Simulation summary

compound; space group; system; theory; remark; result
trigonal Lu₂S; P3̄m1; -; PBEsol; -; magnetic moment 0.00 μB per atom
Zr2TiSnO8; P2; -; HSE06; -; formation energy -2.97 eV per atom
orthorhombic ThBN; Cmcm; element: B; PET-MAD, harmonic, on a structure that the potential relaxed and DFT didn't; -; root-mean-square displacement of B along one axis at 298 K by a learned potential 0.068 Å
MoSi2-type Ti2Pd; I4/mmm; -; r2SCAN; -; "width of the hyperbolic range of photon energy 0.00 eV; chroma C* 3; lightness L* 82; redness a* 0.00; yellowness b* 3; least plasma energy over polarisations 3.98 eV"
triclinic CuP₄S₃I; P1̄; -; r2SCAN+rVV10 with independent particles and HSE06's gap, at 589 nm; -; "birefringence at 589 nm, if that lies below the direct gap 0.254; refractive index at 589 nm, if that lies below the direct gap 2.64"
monoclinic Ba₃Tl₂I₈; C2; -; r2SCAN+rVV10; -; "shear modulus 7.8 GPa; Young's modulus 20.7 GPa"
monoclinic MgCa₅P₄; P2₁/m; start: r²SCAN; GW (G0W0@r2SCAN); -; computed band gap 2.36 eV
orthorhombic Na₂SiAs₂; Ibam; -; r2SCAN+rVV10; without LO-TO splitting; highest zone-center phonon 429 cm⁻¹